NH$_{3}$ on clean InP(110) (molecular adsorption, coverage 0.68 nm⁻²) was studied in r2SCAN+rVV10, where its surface preparation energy (distortion to the adsorption geometry) equals 0.11 eV, its energy cost of distorting the adsorbate from its free geometry to its adsorbed geometry equals 0.01 eV, its interaction energy (E$_{int}$) of the distorted fragments, adsorbate and surface equals -1.39 eV, its non-local dispersion part of the adsorption energy equals -0.13 eV, its change in zero-point energy upon adsorption equals 0.11 eV and its top harmonic vibrational wavenumber of the adsorbate equals 3548 cm⁻¹.
CHCHC* → CHC* + CH* on Ir(111) was studied in harmonic transition-state theory on RPBE//rev-vdW-DF2, where its log₁₀ of the forward rate constant k$_{f}$ (s⁻¹) at 200 °C equals 0.5, its log₁₀ of the forward rate constant k$_{f}$ (s⁻¹) at 300 °C equals 2.8, its log₁₀ of the forward rate constant k$_{f}$ (s⁻¹) at 400 °C equals 4.4 and its log10 of the reverse rate constant in s⁻¹ at 300 °C, per site at unit coverages equals 1.8.
Within DD-r2SCAN, C$_\text{O}$–V$_\text{O}$ in alpha-Al$_{2}$O$_{3}$ (most stable configuration of each charge state) (remark: not checked against measurements) is found to have a minimum principal component of the elastic dipole tensor for q = 0 (positive = expansive) of 1.9 eV, a median of the three elastic dipole tensor eigenvalues for the defect with charge 0 (positive when the crystal tends to expand) of 19.0 eV and a largest principal value of the elastic dipole tensor in charge state 0 (positive for lattice expansion) of 20.0 eV.
Within r2SCAN+rVV10, polar o-ZrO$_{2}$ with 3.12% of the cations replaced by Ca and 1.56% of the O sites left vacant as compensation ((001) film, biaxial strain ε = -3%, one Zr$_{31}$CaO$_{63}$ quasirandom cell, lowest-lying unconstrained +P to −P path found, 32 f.u.) (remark: not checked against measurements; the path passes a structure below both polar states) is found to have a polarisation switching barrier of 21.3 meV per formula unit.
Within hybrid DFT (HSE06), interstitial Fe in alpha-quartz SiO2 (P3221) (net spin 3 μB at charge +1 and 4 μB at charge 0, in a metastable form at charge 0) is found to have an ε(+/0) − E$_{v}$ of 6.68 eV and an E$_{c}$ − ε(+/0) of 1.14 eV.
The F$_\text{As}$ defect in AlAs (q = 0, F displaced into an interstitial–vacancy-like geometry, n$_{def}$ = 1 × 10²⁰ cm⁻³, T = 300 K, BTE-RTA) was studied in PBEsol (partly with r2SCAN force constants) + T-matrix and Boltzmann transport (remark: the same calculation in r2SCAN missed its lab check), where its ν at 50% cumulative κ$_{L}$ equals 1.3 THz and its MFP below which phonons contribute 50% of the lattice thermal conductivity equals 340 nm.
Within RPBE//r2SCAN+rVV10, the reaction SiMe3(NMe2) → SiMe3* + NMe2* (dissociative adsorption) on bare amorphous HfO2 (1.19 nm² cell) (remark: r2SCAN+rVV10 missed its lab check on barriers; one patch of a glass that a learned potential made) is found to have an activation energy from the adsorbed state of 1.16 eV, a transition-state energy relative to the separated reactants of 1.35 eV, an activation barrier for the reverse reaction of 1.76 eV and a largest energy rise from any state to any later state along the reaction coordinate of 1.35 eV.
Within DFT-PBEsol, tetragonal (P42/nmc) ZrO2 with Y on 6.25% of the cation sites and compensating vacancies on 1.56% of the O sites (clamped to the polar phase's (111) plane at -3% biaxial strain, in its own lowest orientation, one quasi-random Zr30Y2O63 cell) (remark: not checked against measurements; the tetragonal cell is distorted, and is tetragonal only on average) is found to have a pseudocubic lattice parameter, shortest axis of 5.110 angstrom, a length of the middle pseudocubic axis of 5.128 angstrom and a longest edge of the pseudocubic cell of 5.256 angstrom.
Within DFT-PBEsol, polar o-HfO$_{2}$ with 6.25% of the cations replaced by Sc and 1.56% of the O sites left vacant as compensation (0 GPa, Hf$_{30}$Sc$_{2}$O$_{63}$ quasirandom supercell, single configuration) (remark: not checked against measurements) is found to have a one third of the trace of the optical dielectric tensor of 5.10.
the asymmetric Σ75 grain boundary (3 $\bar{4}$ 0)/(2 $\bar{1}$1 10) (52.2°) of Cu (fcc) with N at the interface (putative ground state, 4.17 solutes/nm²) was studied in DFT (r2SCAN) (remark: not checked against measurements; the solute changed the boundary's structure), where its Ē_seg per solute atom from the most stable bulk Cu site, negative if bound equals -0.80 eV.
the gas-phase reaction Mo(NEt2)6 → Mo(NHEt)(NEt2)5 + C2H4 was studied in ωB97M-V//PBE0-D3(BJ) (remark: not checked against measurements; the program warned about an electronic state; a species has a lower, rearranged form), where its enthalpy of activation, ΔH‡, at T = 298 K for one step equals 264.6 kJ mol⁻¹, its Δ‡G (one step, 298 K, 1 bar) equals 266 kJ mol⁻¹, its Δ‡G (one step, 500 K, 1 bar) equals 265 kJ mol⁻¹ and its Δ‡G (one step, 700 K, 1 bar) equals 263 kJ mol⁻¹.
Within ωB97M-V/C-PCM//B3LYP-D4, Si-O bond breaking by H2O, with assistance from H$_{3}$PO$_{4}$, in the water-solvated Si(OH)$_{3}$-OSiH$_{3}$ cluster model of SiO$_{2}$ (associative pathway, 3 additional explicit waters, etchant concentration 1 mol/L) (remark: this method missed its lab check; in ωB97M-V/SMD it lies below a neighboring minimum, so is no barrier from that side) is found to have a TS3 free energy referenced to the free reactants (H transfer, 25 °C) of 82.4 kJ mol⁻¹ and a Gibbs free energy change at 25 °C on going from the separated reactants to transition state 4 (breaking of the Si-O bond) of 85.5 kJ mol⁻¹.
Within DFT (r2SCAN), substitutional Cl at the O site in a-InGaZnO with In:Ga:Zn = 1:3:6 (on a fourfold-coordinated O site with Zn neighbors at 1.93, 1.98, 2.00 and 2.11 Å in the defect-free host) (remark: a learned potential made the glass; not checked against measurements; one site in one model) is found to have a reaction energy for filling the oxygen vacancy with ½Cl$_{2}$ (charge state 0 → +1, Fermi level at the CBM, negative if favorable) of -2.83 eV and a reaction energy for filling the oxygen vacancy with ½Cl$_{2}$ (charge state +2 → +1, Fermi level at the CBM, negative if favorable) of -3.44 eV.
Within ωB97X-D3(BJ), gaseous SeOBr2 (name: dibromooxoselenium) is found to have a Hirshfeld charge q(Se) of 0.48 e, a Hirshfeld charge q(O) of -0.32 e and a Hirshfeld charge q(Br) per atom of -0.08 e.
Within LC-ωPBE-D3(BJ)/SMD//B3LYP-D4, the aqueous cleavage of the Si-Cl bond of Si(OSiH3)2(OH)-Cl (a cluster model of SiO2 with leftover Cl) by water (3 further explicit waters, in pure water, associative path) (remark: this method missed its lab check) is found to have a G$_{rel}$ of the reactant complex (RC) at 25 °C, with the infinitely separated reactants set to zero of 11.1 kJ mol⁻¹, an activation free energy from the separated reactants to the first transition state (Si–O bond formation) at 25 °C of 47.6 kJ mol⁻¹, a ΔG of the adduct intermediate with respect to the separate reactants at 25 °C of 30.0 kJ mol⁻¹, a relative Gibbs energy of TS2 at 25 °C (Si-Cl cleavage and 2 H transfers, separated reactants set to zero) of 32.5 kJ mol⁻¹ and a ΔG of the product complex vs. separated reactants (25 °C) of -19.0 kJ mol⁻¹.
An N atom (bonded to 3 C) of gaseous bis(1-dimethylamino-2-methyl-2-propoxo)germanium (Ge(dmamp)2) (single molecule in vacuum) was studied in r2SCAN on r2SCAN+rVV10 geometries, where its atoms-in-molecules (AIM) charge on N in the ground state equals -1.13 e and its N Bader charge (core-hole state, incl. hole charge) equals -1.15 e.
The Ta$_\text{Zn}$ defect in ZnInGaO$_{4}$ (R3m) (ordered structure, +3 charge state, defect concentration 1×10²⁰ cm⁻³, electron-phonon scattering neglected) was studied in r2SCAN + T-matrix and Boltzmann transport (remark: this method missed its lab check on dopants that give free carriers; the real, disordered material conducts heat much less well), where its mean phonon-defect scattering rate at 0.5 THz (mass perturbation only) equals 0.017 ns⁻¹, its mean phonon-defect scattering rate at 1 THz (mass perturbation only) equals 0.36 ns⁻¹, its mean phonon-defect scattering rate at 1.5 THz (mass perturbation only) equals 3.1 ns⁻¹, its mean phonon-defect scattering rate at 2 THz (mass perturbation only) equals 38 ns⁻¹, its mean phonon-defect scattering rate at 3 THz (mass perturbation only) equals 44 ns⁻¹ and its mean phonon-defect scattering rate at 4 THz (mass perturbation only) equals 43 ns⁻¹.
Within ωB97M-V//r2SCAN+rVV10, the reaction O-H* + HfCl4 → O-HfCl3* + HCl at a full inhibitor layer of butanethiol (bound by BuSH + OH* → C4H9S* + H2O; 3.0 per nm²) on monoclinic ZrO$_{2}$($\bar{1}$11), hydroxylated (4.5 bridging OH per nm²) (in-plane cell area 1.33 nm²) (remark: not checked against measurements) is found to have a reaction energy including product desorption, relative to the separated reactants of -1.24 eV.
GaN (wurtzite), Y content 16.7% of cation sites ((0001) epitaxial film, +1% biaxial strain, alloy modeled by one Ga$_{40}$Y$_{8}$N$_{48}$ SQS) was studied in DFT (LDA) (remark: not checked against measurements), where its thickness coupling coefficient kt² equals 8.0 %.
An O atom (bonded to 3 Ga at 1.84 to 1.94 Å) (the lower in coupling of 2 such) in Ga$_{2}$O$_{3}$ in the amorphous phase (undefected host, quenched structure no. 4) was studied in HSE06 on r2SCAN geometries (remark: such values missed their lab check; a learned potential made the glass), where its C_Q(¹⁷O) equals 5.86 MHz.
Within HSE06 + Boltzmann transport with a constant mean free path, SrRu$_{2}$As$_{2}$ (I4/mmm) (geometry optimized at the r²SCAN level) (remark: not checked against measurements) is found to have a transverse orbital magnetoresistance ratio averaged over three axes for field times mean free path of 100 T nm of 0.36 %, a transverse orbital magnetoresistance ratio averaged over three axes for field times mean free path of 1000 T nm of 15 %, a longitudinal orbital magnetoresistance Δρ/ρ at Bℓ = 100 T nm, averaged over three axes of 0.089 % and a longitudinal orbital magnetoresistance Δρ/ρ at Bℓ = 1000 T nm, averaged over three axes of 2.5 %.
Within rev-vdW-DF2, the N(CH$_{3}$)$_{3}$/Pt(111) adsorption system is found to have a minimum adsorbate–surface N–Pt distance of 2.22 angstrom and an internal C-N bond length of the adsorbate of 1.49 angstrom.
The Nb$_\text{C}$ defect in zinc-blende SiC (charge state +3, off-site Nb (interstitial–vacancy-like), free-carrier scattering neglected, defect concentration 1×10²⁰ cm⁻³) was studied in r2SCAN + T-matrix and Boltzmann transport (remark: this method missed its lab check on dopants that give free carriers; the defect's scattering is probably a little low; may not be converged in the phonon mesh), where its κ$_{ph}$ at T = 200 K equals 212 W/m-K, its κ$_{ph}$ at T = 400 K equals 128 W/m-K and its κ$_{ph}$ at T = 600 K equals 95.6 W/m-K.
zincblende Ga$_{0.75}$Sc$_{0.25}$N with 50% Al cation substitution (0 GPa, Al$_{24}$Sc$_{12}$Ga$_{12}$N$_{48}$ quasirandom supercell, single configuration) was studied in r2SCAN+rVV10 (remark: not checked against measurements), where its energy relative to the wurtzite-type (B4) structure equals 76.2 meV per formula unit.